DFT results

Au4AgCu2Sn5 (P3m1) by DFT-PBEsol -> mean density of states in a window of roughly ±0.4 eV centred on E_F 0.379 states/eV per atom
Mg4Ag2Au4InHg (P2/m) by DFT-HSE06 -> calculated energy gap 0.00 eV
Hf3ZrV4C6N2 (Pm) by PET-OMAD-S (machine-learned potential) -> polycrystalline transverse sound velocity 4.364 km/s, Debye temperature from elastic wave velocities 660.5 K
Mg14NiSn (P-6m2) by DFT-r2SCAN -> unit cell dimension a 6.255 Å, lattice constant c 9.991 Å
Sc2Au3Ag, film, in (110) orientation,, about 12 Å thick, with Zn for the outermost Ag by DFT-HSE06 -> workfunction 4.27 eV
Hf2Zr2N3 (C2/m), (001) surface, 10.8 Å film by DFT-HSE06 (remark: doubtful: it includes the strain energy of another functional's geometry) -> surface energy γ 2.00 J m⁻²
TiCo4Cu (F-43m), Pt_{Cu} center, 1 in 4 by DFT-r2SCAN (remark: doubtful: it includes the strain energy of another functional's geometry) -> substitution energy -1.36 eV
TiNb2TaC4 (P4/mmm), Mo substituting for Ta, 1 in 4 by rev-vdW-DF2 -> mean density of states in a window of roughly ±0.4 eV centred on E_F 0.352 states/eV per atom
SrGa2Al (Pnma) by DFT (LDA) -> mean density of states in a window of roughly ±0.4 eV centred on E_F 0.337 states/eV per atom
Ga2Al2P3As (P3m1), neutral P_{Al} center (next to 4 P), 32-atom cell, from the pure elements by r2SCAN+D3(BJ) (remark: doubtful: it includes the strain energy of another functional's geometry) -> E_form 3.23 eV
LaYIrGa(010) surface (Amm2), 10.4 Å film by HISS -> mean density of states in a window of roughly ±0.2 eV centred on E_F 0.594 states/eV per atom
Mg2LaZn2 (I4/mmm) by PET-OMat-S (machine-learned potential) -> enthalpy of formation -0.25 eV/atom
ZnGeSbP (I212121) by PET-OMat-S (machine-learned potential) -> cell volume per atom 24.8 Å3/atom
Ba2SbSnP(010) surface (P21/m), 6.9 Å film by DFT-r2SCAN -> calculated energy gap 1.07 eV
HfZr3Sb2P2 (P3m1), (11-20) surface, 9.5 Å film by PET-OMat-S (machine-learned potential) -> surface energy γ 1.45 J m⁻²
Mn4CrSe8 (R-3m), Co_{Mn} center (site 1 of 2), 1 in 8 by MACE-MPA-0 (machine-learned potential) -> substitution energy 1.07 eV
CoPt2Pd (R-3m) by PET-OMat-S (machine-learned potential) -> bulk modulus B_0 198 GPa
2H-NbTe2 (P63/mmc), sheet, 3 layers by rev-vdW-DF2 -> workfunction 5.28 eV
K2TlInO4 (P2/m), neutral V_{O} center (next to 2 In and 1 Tl), 32-atom cell by DFT-HSE06 -> calculated width of the largest electronic gap close to E_F 2.118 eV, calculated gap between the highest occupied and lowest unoccupied levels 2.118 eV
TlMnSbI6(11-20) surface (P312), 15.0 Å film by HISS -> calculated energy gap 3.25 eV
Fe3Ni13 (P-6m2), Pd substituting for Ni (next to 12 Ni), 1 in 39 by MACE-MPA-0 (machine-learned potential) -> substitution energy 0.22 eV
LaPTe(010) surface (Pnma), 8.0 Å film by HSEsol -> CBM depth below vacuum 4.34 eV
NiCu6Zn (P4/mmm) by vdW-DF3-opt1 -> mean density of states in a window of roughly ±0.4 eV centred on E_F 0.364 states/eV per atom
SrAl4O7 (C2/c), Zr_{Al} center (site 1 of 2), 1 in 8 by DFT-PBEsol -> net magnetic moment of the simulation cell (spin only) 0.944 μB